We ran B2GP-PLYP-D3(BJ)//ωB97X-D3(BJ) on gaseous Cr(C6H6)(CO)2 (name: (benzene)dicarbonylchromium) (remark: a ground state's spin is unsure; spin-contaminated) and found that its S–T gap E_singlet − E_triplet (without ZPVE) is -1.10 eV.
When gaseous Fe(CO)3(PF3) (name: tricarbonyl(trifluorophosphine)iron) is calculated with r²SCAN-D4//ωB97X-D3(BJ) (remark: the singlet is spin-contaminated, so the true gap is probably about twice this; a ground state's spin is unsure), the S–T gap E_singlet − E_triplet (without ZPVE) is 0.34 eV.